{"compound": "KH2PO4", "space_group": "Fdd2", "method": "r2SCAN", "max. polar LO freq. [1/cm]": 2638}
{"compound": "V3InO8", "space_group": "P1", "method": "r2SCAN+U and HSE06", "max. polar LO freq. [1/cm]": 1025}
{"compound": "Y3LuO6", "space_group": "C2", "method": "r2SCAN", "max. polar LO freq. [1/cm]": 622}
{"compound": "rutile-type VF2", "method": "r2SCAN+U and HSE06", "max. polar LO freq. [1/cm]": 566}
{"compound": "RbYSe2O6", "space_group": "Pnma", "method": "r2SCAN", "max. polar LO freq. [1/cm]": 884}
{"compound": "WZnMg2N4", "space_group": "I-42m", "method": "r2SCAN", "max. polar LO freq. [1/cm]": 848}
{"compound": "TiTaO4", "space_group": "Cmmm", "method": "PBEsol+U", "max. polar LO freq. [1/cm]": 800}
{"compound": "Pd4TiHf2Sb4", "space_group": "I-42m", "method": "r2SCAN", "max. polar LO freq. [1/cm]": 239}
{"compound": "CuYF6", "space_group": "R-3", "method": "r2SCAN and HSE06", "max. polar LO freq. [1/cm]": 616}
{"compound": "C5H10ErNO8", "space_group": "P21", "method": "r2SCAN and r2SCAN+rVV10", "max. polar LO freq. [1/cm]": 3268}
{"compound": "Mo2WTe2Se4", "space_group": "P3m1", "method": "r2SCAN and r2SCAN+rVV10", "max. polar LO freq. [1/cm]": 347}
{"compound": "Na3GdC3O9", "space_group": "Ama2", "method": "r2SCAN and HSE06", "max. polar LO freq. [1/cm]": 1607}
{"compound": "MnMgSiO4", "space_group": "Pnma", "method": "r2SCAN+U and HSE06", "max. polar LO freq. [1/cm]": 1055}
{"compound": "TmKS2", "space_group": "R-3m", "method": "r2SCAN", "max. polar LO freq. [1/cm]": 303}
{"compound": "HfBaGe2O7", "space_group": "C2", "method": "r2SCAN", "max. polar LO freq. [1/cm]": 872}
{"compound": "Sr3WO6", "space_group": "R-3", "method": "r2SCAN", "max. polar LO freq. [1/cm]": 682}
{"compound": "K2CuC2O6", "space_group": "Fdd2", "method": "r2SCAN and HSE06", "max. polar LO freq. [1/cm]": 1607}
{"compound": "Ba5(BO3)3(CN)", "space_group": "C2221", "method": "r2SCAN", "max. polar LO freq. [1/cm]": 2120}
{"compound": "InAsS3", "space_group": "Cmc21", "method": "r2SCAN and r2SCAN+rVV10", "max. polar LO freq. [1/cm]": 357}
{"compound": "weberite-type NbLa3O7", "space_group": "Pnma", "method": "r2SCAN", "max. polar LO freq. [1/cm]": 819}
{"compound": "InAuS2", "space_group": "Ibam", "method": "r2SCAN and r2SCAN+rVV10", "max. polar LO freq. [1/cm]": 334}
{"compound": "KAsO2", "space_group": "Pbcm", "method": "r2SCAN", "max. polar LO freq. [1/cm]": 860}
{"compound": "ScY2SbO7", "space_group": "Imma", "method": "r2SCAN", "max. polar LO freq. [1/cm]": 795}
{"compound": "SrCaMgP2", "space_group": "Cmc21", "method": "r2SCAN and r2SCAN+rVV10", "max. polar LO freq. [1/cm]": 394}